Task: estimate the transition-state theory on HSE06-D3(BJ)//r2SCAN+rVV10 result for the reaction N-H* + Hf(NMe2)4 → N-Hf(NMe2)3* + HNMe2 (Hf(NMe2)4 = tetrakis(dimethylamido)hafnium) at a full inhibitor layer of CF3COOH (bound by CF3COOH + NH2* → C2O2F3* + NH3; 3.4 per nm²), less one molecule per cell, on amorphous Si$_{3}$N$_{4}$ with 4.3 NH$_{2}$ and 4.3 NH per 100 Å² of surface (1.16 nm² cell, gas at 10 Pa) (remark: not checked against measurements; its edge-sharing tetrahedra may be unusually reactive; one patch of a glass that a learned potential made; the slab has a lower form; with estimated vibrations).
Answer: log10 of the net rate per site in s⁻¹ at 150 °C, ignoring competing reactions -7.8, log10 of the net rate per site in s⁻¹ at 250 °C, ignoring competing reactions -7.5 and log10 of the net rate per site in s⁻¹ at 350 °C, ignoring competing reactions -7.2